First-principles data

rev-vdW-DF2 run on the reaction Ir(CH2CHCH2)3* → Ir(CH2CHCH2)2(CH2CCH2)* + H* on Ir(211) precovered with 5.5 H per nm², 1.82 nm² cell (remark: this method missed its lab check on clean surfaces' barriers) finished: activation energy from the adsorbed reactant = 0.68 eV, change in apparent activation energy relative to the clean surface, both measured from the gas phase = 1.36 eV
r2SCAN+rVV10//rev-vdW-DF2 run on the reaction Rh(CH2CHCH2)3* → Rh(CH2CHCH2)2(CH2CHCH)* + H* on Rh(111) precovered with 12.7 H per nm², 1.57 nm² cell (remark: the same calculation in rev-vdW-DF2 missed its lab check on clean surfaces' barriers; an adsorbed state may be short-lived; the slab's lower magnetic state isn't used) finished: activation energy from the adsorbed reactant = 0.64 eV
RPBE//rev-vdW-DF2 run on Mo(CH2CHCHCH2)2* → Mo(CH2CHCHCH2)(CH2CHCHCH)* + H* on Mo(110) finished: activation energy from the adsorbed reactant = 0.62 eV